First-principles data

Formula & System & Functional & Remark & Result \\
\hline
Hf(NEtMe)4 adsorbed on bare β-Si3N4(0001) & coverage 0.67 per nm², intact & rev-vdW-DF2//r²SCAN+rVV10 & not checked against measurements; partly dissociated, with a bond stretched by over 18%; the surface is metastable, as it has a lower form & adsorption energy (negative if bound) -7.37 eV \\
hydroxylated monoclinic HfO2(-111), with 2.3 terminal OH and 2.3 bridging OH per nm² & N atom (in C8H20N2OTa; bonded to C and Ta, and to Hf of the surface) of the adsorbed product of the step O-Ta(NtBu)(NEt2)2* + H2O → O-Ta(NtBu)(NEt2)(OH)* + HNEt2 (earlier: Ta(NtBu)(NEt2)3 binds at O-H and loses NEt2 as HNEt2), coverage 0.76 per nm² & HSE06 ΔSCF on r²SCAN+rVV10 geometries & its lab check passed, but had no case like this; the product may have lower forms & core-level N 1s binding energy (from the vacuum level of the adsorbate-free surface, calibrated to one measured line) 401.59 eV \\
single Ni adatom on monolayer h-BN under 3% of biaxial tension & - & transition-state theory on HSE06//r²SCAN+rVV10 with r²SCAN+rVV10's prefactor & the same calculation in r2SCAN+rVV10 missed its lab check on barriers; it may desorb before it hops & rate per path of hopping in the easiest direction (25 °C) 910000 s⁻¹; rate per path of hopping in the easiest direction (100 °C) 1.8e+07 s⁻¹; rate per path of hopping in the easiest direction (250 °C) 5.5e+08 s⁻¹; rate per path of hopping in the easiest direction (400 °C) 3.6e+09 s⁻¹ \\
clean (111) surface of rhodium & I atom (bonded to H, and to 3 Rh of the surface) of intact adsorbed HI, coverage 1.01 per nm² & r²SCAN ΔSCF on r²SCAN+rVV10 geometries & its lab check passed, but had no case like this; at best metastable, as a reacted form is lower & core-level I 3d5/2 binding energy (from the Fermi level, calibrated to one measured line) 620.83 eV \\
reaction CoCp(CO)2* → Co(CO)2* + (Cp)* on Co/Si-terminated CoSi(100) precovered with 5.1 CH3 per nm² & 1.56 nm² cell & harmonic transition-state theory on RPBE//rev-vdW-DF2 & DFT didn't follow the whole path; may be too fast, as any rise to the separated fragments isn't counted; the reactant is unbound in this method, so this means little & log10 of the forward rate constant in s⁻¹ (200 °C) 1.5; log10 of the forward rate constant in s⁻¹ (300 °C) 3.6; log10 of the forward rate constant in s⁻¹ (400 °C) 5.1 \\
aqueous cleavage of the Si-Sb bond of Si(OH)3-SbH2 (a cluster model of antimony-doped silicon) by F⁻ & 3 further explicit waters, etchant at 1 mol/L, associative path & r²SCAN-D4/SMD//B3LYP-D4 & this method missed its lab check; the change with temperature is unreliable & log10 of the Eyring rate per bond in s⁻¹ (80 °C, 1 mol/L of etchant) 6.0 \\
bare La$_{2}$O$_{3}$(0001) in its hexagonal polymorph & ordered monolayer of the thiol C10H5F17S (R-SH → RS* + H*, R = 1H,1H,2H,2H-perfluorodecyl, H* on a surface anion), 2.99 molecules per nm², 2 per cell & rev-vdW-DF2 & includes a rearrangement of the surface & number of gauche bonds in the tails 0 per cell; mean number of bonds to the surface 2.5 per molecule; mean bond length from the molecule's S to the surface's La 3.07 Å \\
clean GaAs(110) surface & Ti atom (in C6H18N3Ti; bonded to 3 N, and to As of the surface) of the adsorbed product of the step Ti(NMe2)4 → Ti(NMe2)3* + NMe2*, coverage 0.74 per nm² & HSE06 ΔSCF on r²SCAN+rVV10 geometries & not checked against measurements; the product may have lower forms; less sure, as electrons probably drifted into a level that the hole pulls down; less sure for a transition metal in a compound & core-level Ti 2p3/2 binding-energy shift (relative to Ti bonded to 4 N in gaseous Ti(NMe2)4) 0.17 eV \\